DFT results

Task: estimate the PBEsol+DMFT result for MoAlSi in Fdd2 (on the lattice of TaAlSi).
Answer: largest lasting moment of a d shell in the paramagnet 0.181 μB, largest instantaneous moment of a d shell 1.760 μB and mass enhancement of the quasiparticles 1.142

Task: estimate the rVV10 result for Zr$_3$Co$_6$Al$_2$In in Immm.
Answer: net moment 0.25 μB/atom

Task: estimate the GGA-PBEsol result for AlVO$_4$ in Cmcm.
Answer: hole mass (harmonic mean over directions) 1.876 m_e, shear modulus (Hill average) 70.25 GPa, Young's modulus (Hill average) 174.7 GPa, Poisson's ratio (Hill average) 0.243 and longitudinal speed of sound in a polycrystal 7.545 km/s

Q: What does GGA-PBEsol give for Pb$_2$AlTaO$_6$ in P4/mmm (remark: doubtful)?
A: The mean electron mass is 0.41 m_e.

Task: estimate the GGA-PBEsol result for VMoWS4 in Cm (remark: not the ground state).
Answer: volume 15.3 Å³/atom

Q: What does optB86b-vdW give for MgTa2Sn in P4/mmm (remark: without LO-TO splitting)?
A: The top optical phonon is 302 cm-1.

Task: estimate the MACE-MPA-0 (machine-learned potential) result for Ti$_4$Al$_3$ in P6/mmm (+4.5% shear strain between [1-100] and [0001]).
Answer: lowest optical phonon at the zone centre (negative if imaginary) 102.9 cm⁻¹

Task: estimate the r2SCANh result for Ca$_2$MgN$_2$ in C2/m (+1% biaxial strain in the (001) plane).
Answer: theoretical band gap 1.18 eV

Q: What does MS0 give for InScCu$_2$O$_2$Te$_2$ in P4mm (at 15 GPa)?
A: The volume is 15.1 Å³/atom.

Task: estimate the HSE06 result for Ga$_3$GeCN$_3$ in Pm (on the lattice of Ga3SiCN3).
Answer: theoretical band gap 3.54 eV

Task: estimate the rVV10 result for Bi$_3$AsS$_2$Se$_4$ in Cm (remark: doubtful: the gap is so narrow that the bands may be inverted).
Answer: mean electron mass 0.34 m_e

Task: estimate the HSE06 result for CdZn3S3Te in Cm (+1.5% uniaxial strain along [100]) (remark: without LO-TO splitting).
Answer: top optical phonon 299 cm-1